DFT results

Q: What does r2SCAN+D3(BJ) give for C₆H₂B₂Cl₂O₄ (space group P-1) (under 2 GPa pressure)?
A: The distance from B to its farthest first-shell neighbor is 1.379 angstrom and the ΔV/V0 is -11.34 %.

Task: estimate the r2SCAN+rVV10 result for Ge₂H₁₂B₂N₂ (space group P2₁/c) (under 1 GPa pressure).
Answer: distance from B to its farthest first-shell neighbor 1.218 angstrom and ΔV/V0 -7.045 %